First-principles data

Mo₃S₅Se [P3m1], neutral Mo on the S site (MoS) (site 3 of 5), 36-atom cell, from the pure elements by HSE (remark: doubtful: it includes the strain energy of another functional's geometry) => E_f 4.9 eV